First-principles data

When CuGaAl intermetallic (F-43m) is calculated with SevenNet-l3i5 (machine-learned potential), the wavenumber of the lowest-lying optical phonon at the Brillouin zone centre (negative if imaginary) is 160.5 cm-1. We ran GGA-PBE on InGaSb2 (P3m1) (-2% biaxial strain in the (0001) plane) and found that its wavenumber of the lowest-lying optical phonon at the Brillouin zone centre (negative if imaginary) is 30.67 cm-1. When TiTaNb2 (Pmmm) is calculated with PET-OMAD-S (machine-learned potential), the wavenumber of the lowest-lying optical phonon at the Brillouin zone centre (negative if imaginary) is 86.78 cm-1. We ran AM05 on TiTaRu2 (P4/mmm) and found that its wavenumber of the lowest-lying optical phonon at the Brillouin zone centre (negative if imaginary) is 130.8 cm-1. We ran MACE-MPA-0 (machine-learned potential) on Pb2SnHfO6 (P4/mmm) and found that its wavenumber of the lowest-lying optical phonon at the Brillouin zone centre (negative if imaginary) is -110.9 cm-1. When antiperovskite CInY<sub>3</sub> (-2.4% biaxial strain in the (110) plane) is calculated with r²SCAN, the wavenumber of the lowest-lying optical phonon at the Brillouin zone centre (negative if imaginary) is 95.42 cm-1. We ran GGA-PBEsol on InGaAlSb3 (P3m1) and found that its wavenumber of the lowest-lying optical phonon at the Brillouin zone centre (negative if imaginary) is 33.48 cm-1. When potassium sodium lithium selenide (KNaLi<sub>2</sub>Se<sub>2</sub>) (P4mm) is calculated with PBE+D3(BJ), the wavenumber of the lowest-lying optical phonon at the Brillouin zone centre (negative if imaginary) is 95.74 cm-1, the average ε<sub>∞</sub> is 4.316, the static refractive index n(0) averaged over directions is 2.078 and the n<sub>e</sub> − n<sub>o</sub> is -0.031.